Calculated properties

interstitial N at the metastable form of the coincidence interface of Al3Sc(111) with N-terminated wurtzite AlN(000-1), one solute atom per 1.16 nm², matched at 4:13 surface cells, rotated by 13.9°, AlN strained by 3.2% and 3.2% by GGA-PBEsol (remark: the same calculation in r2SCAN missed its lab check; an idealized interface, with no sites tried inside the AlN; the clean interface may be only metastable; the fracture surfaces are metastable; the conductor would break within itself first; includes a transfer of charge that parted faces wouldn't have) → Rice-Wang change in the work of separation per solute atom (negative if embrittling) (solute on the AlN fracture surface) 1.72 eV
Ge(100)-(2×1):Cl with one Cl per dimer atom, etch step (*Ge)2(*GeCl)GeCl + Br2(g) → (*Ge)2GeBrCl + *GeBrCl (Br2 breaking the Ge-Ge dimer bond), lateral cell size: 1.28 nm² by r²SCAN+rVV10 (remark: its k-points omit Γ, so the gap may be too wide) → highest occupied level of the slab (before the step, relative to vacuum) -6.41 eV, lowest unoccupied level of the slab (before the step, relative to vacuum) -5.10 eV
(43-71) twin boundary of WC-structured TaN by GGA-PBEsol (remark: not checked against measurements; a lower structure may exist) → work of separation 4.12 J/m²
In-Ga-Zn oxide (amorphous, 1:3:6 metal atomic ratio), Zn atom (neighbours O at 1.92, 1.93 and 1.99 Å; H at 1.73 Å; nearest metal Zn at 2.88 Å; 1.73 Å from the defect) at interstitial H (charge 0; as H on metal; nearest metals Zn at 1.7 Å, Zn at 1.7 Å, Zn at 2.8 Å, Zn at 3.0 Å and Zn at 3.1 Å) by r²SCAN (remark: a learned potential made the glass; the structure isn't a minimum in HSE06; the isotropic part lacks core polarization; this form is never the stable one in HSE06) → isotropic ⁶⁷Zn hyperfine coupling -24.7 MHz, principal ⁶⁷Zn hyperfine value (smallest in size) -14.0 MHz, principal ⁶⁷Zn hyperfine value (middle in size) -28.3 MHz, principal ⁶⁷Zn hyperfine value (largest in size) -31.8 MHz
HNEtMe adsorbed on β-Si3N4(0001) with 6.0 NH2 and 6.0 NH per nm², 0.67 intact molecules per nm² by r²SCAN+rVV10 (remark: not checked against measurements) → adsorption energy (negative if bound) -0.44 eV
bare (001) surface of monoclinic HfO<sub>2</sub>, Cl atom (bonded to Mo, and to Hf of the surface) of intact adsorbed MoO2Cl2, adsorbed at an areal density of 0.95/nm² by r²SCAN ΔSCF on r²SCAN+rVV10 geometries (remark: its lab check passed, but had no case like this; the surface is metastable, as it has a lower form; partly dissociated, with a bond stretched by over 18%; at best metastable, as a reacted form is lower; a bond of the surface opens) → core-level Cl 2p3/2 binding energy (from the vacuum level of the adsorbate-free surface, calibrated to one measured line) 203.81 eV
polar orthorhombic (Pca21) ZrO2 with Y on 12.5% of the cation sites, Si on 6.25% of the cation sites and compensating vacancies on 3.12% of the O sites, stress-free, one quasi-random Zr26Y4Si2O62 cell by r²SCAN (remark: not checked against measurements) → lattice constant a 5.269 Å, lattice constant b 5.106 Å, lattice constant c 5.129 Å
polar orthorhombic (Pca2_1) Hf<sub>0.5</sub>Zr<sub>0.5</sub>O<sub>2</sub>, La on 3.12% of cation sites, Al on 3.12% of cation sites, compensating O vacancies on 1.56% of O sites, fully relaxed at zero stress, one Hf<sub>15</sub>Zr<sub>15</sub>LaAlO<sub>63</sub> special quasirandom structure, uniform switching path that exchanges the polar and spacer layers by r²SCAN+rVV10 (remark: not checked against measurements) → energy of the reversed state relative to the start, with the dopants left in place 17.6 meV per formula unit, spontaneous polarization (half the charge switched along c) 47.5 μC/cm²